First-principles data

crystal, case, method, remark, ²⁷Al nuclear quadrupole coupling constant (NQCC) [MHz], integrated spin magnetization in the atom's Voronoi volume [electrons]
wurtzite aluminum nitride, "O at the N position, charge 0, spin 1/2, about Cs symmetry, nucleus: Al with 3 N at 1.86 to 1.87 Å and 1 O at 1.87 Å, 3.2 Å from the atom with the most spin", PBEsol on HSE06 geometries, this charge is never the stable one, 11.3, 0.012
corundum (alumina), "C at the Al position paired with N at the O position, charge +1, spin 1/2, about C1 symmetry, nucleus: Al with 5 O at 1.84 to 1.97 Å and 1 N at 2.05 Å, 2.05 Å from the atom with the most spin", r²SCAN on HSE06 geometries, this charge is never the stable one, 3.89, 0.000